* orthorhombic Mg<sub>3</sub>Sc (space group No. 44): LDA (remark: doubtful: it includes the strain energy of another functional's geometry) ΔE<sub>f</sub> 0.0 eV/atom
* tetragonal Ag<sub>2</sub>CuIn (100) (space group No. 119), 4.0 Å film: PBE+D3(BJ) (remark: doubtful: it includes the strain energy of another functional's geometry) surface energy per unit area 1.2 J m⁻²
* CdBiO2Br (space group P21/m), (010) surface, 4.2 Å film: PBEsol EA 3.6 eV
* tetragonal RuAl<sub>2</sub> (space group No. 123): PBEsol density of states N(E) averaged over approximately E<sub>F</sub> ± 0.4 eV 0.372 states/eV per atom
* rhombohedral VTaC<sub>2</sub> (11-20) (space group No. 166), 7.7 Å film: PBE work function 4.1 eV
* orthorhombic BaPd<sub>2</sub>SbBi (010) (space group No. 25), 7.3 Å film: PBE density of states N(E) averaged over approximately E<sub>F</sub> ± 0.2 eV 0.818 states/eV per atom
* triclinic Bi<sub>3</sub>SbSTe<sub>5</sub> (space group No. 1), neutral Bi vacancy defect (v<sub>Bi</sub>) (site 3 of 3), 30-atom cell, from the pure elements: PBE+D3 (remark: doubtful: it includes the strain energy of another functional's geometry) E<sub>f</sub> 2.1 eV
* rhombohedral CuAlTe<sub>2</sub> (11-20) (space group No. 166), 5.9 Å film: PBEsol density of states N(E) averaged over approximately E<sub>F</sub> ± 0.2 eV 0.418 states/eV per atom
* CoNiSi2 (space group P21): PBE density of states N(E) averaged over approximately E<sub>F</sub> ± 0.2 eV 0.422 states/eV per atom
* Al2PSb (space group R3m), neutral P-on-Al antisite (next to 1 P and 3 Sb), 28-atom cell, from the pure elements: RPBE (remark: doubtful: it includes the strain energy of another functional's geometry) E<sub>f</sub> 1.9 eV
* orthorhombic Cs<sub>2</sub>PtH<sub>3</sub>F<sub>3</sub> (110) (space group No. 42), 9.3 Å film: PBEsol surface energy per unit area 0.2 J m⁻²
* orthorhombic TiSiGe (100) (space group No. 43), 6.1 Å film: PBE density of states N(E) averaged over approximately E<sub>F</sub> ± 0.2 eV 0.754 states/eV per atom
* orthorhombic ordered BaFe<sub>2</sub>S<sub>1.5</sub>Se<sub>1.5</sub> (space group No. 38), Br-for-Se substitution (Br<sub>Se</sub>) (4-fold site), 1 in 6: PBE (remark: doubtful: it includes the strain energy of another functional's geometry) substitution energy 0.8 eV
* WTiC2 (space group P-6m2), neutral Ti interstitial, 32-atom cell, from the pure elements: PBE (remark: doubtful: it includes the strain energy of another functional's geometry) E<sub>f</sub> 2.8 eV
* rock-salt TiC (110), 9.2 Å film: LDA (remark: doubtful: it includes the strain energy of another functional's geometry) surface energy per unit area 4.1 J m⁻² [observed: TiC (Fm-3m): mean surface energy = 1.19 J/m² (face)]
* rhombohedral PdAu (space group No. 166), neutral Pd antisite on the Au site (Pd<sub>Au</sub>), 32-atom cell, Pd-rich: PBE (remark: doubtful: it includes the strain energy of another functional's geometry) E<sub>f</sub> 0.0 eV
* monoclinic MoSeTe (space group No. 6): LDA (remark: doubtful: it includes the strain energy of another functional's geometry) ΔE<sub>f</sub> -0.5 eV/atom
* hexagonal ordered Ge<sub>1.5</sub>Si<sub>1.5</sub>N<sub>4</sub> (space group No. 174), S-for-N substitution (S<sub>N</sub>) (next to 1 Ge and 2 Si), 1 in 24: PBE substitution energy 3.9 eV
* cubic ordered KBr<sub>0.75</sub>Cl<sub>0.25</sub> (space group No. 229), neutral Br vacancy defect (v<sub>Br</sub>), 32-atom cell: r²SCAN total spin moment m<sub>s</sub> of the cell 1 Bohr magnetons, largest local magnetic moment (spin contribution) 0.015 Bohr magnetons
* orthorhombic ordered W<sub>0.5</sub>Mo<sub>0.5</sub>Si<sub>2</sub> (100) (space group No. 65), 9.1 Å film: r²SCAN density of states N(E) averaged over approximately E<sub>F</sub> ± 0.2 eV 0.391 states/eV per atom
* Hg6Si2O7 (space group C2/m), sheet, 1 layer: PBE+D3(BJ) calculated direct gap E<sub>g</sub>,dir 2.232 eV
* thiospinel Co<sub>3</sub>S<sub>4</sub>, Mn-for-Co substitution (Mn<sub>Co</sub>) (6-fold site), 16.7% Mn: r²SCAN (remark: doubtful: the cells may be in different spin or electronic states, so their differences needn't come from the stated change) density of states N(E) averaged over approximately E<sub>F</sub> ± 0.4 eV 0.384 states/eV per atom, total spin moment m<sub>s</sub> of the cell 7.938 Bohr magnetons
* orthorhombic TiTaNbMo<sub>3</sub> (space group No. 35): PET-OMat-S (machine-learned potential) Hill-averaged shear modulus G<sub>H</sub> 47.88 GPa, E<sub>VRH</sub> 132.9 GPa, ν<sub>VRH</sub> 0.388, longitudinal wave velocity of the polycrystalline aggregate 5.074 km s⁻¹, aggregate shear-wave velocity V<sub>S</sub> 2.172 km s⁻¹, Θ<sub>D</sub> (elastic) 286.3 K
* rhombohedral ordered Mg<sub>0.5</sub>Zn<sub>0.5</sub>SiO<sub>3</sub> (space group No. 146): LAK (remark: doubtful: it includes the strain energy of another functional's geometry) ΔE<sub>f</sub> -2.7 eV/atom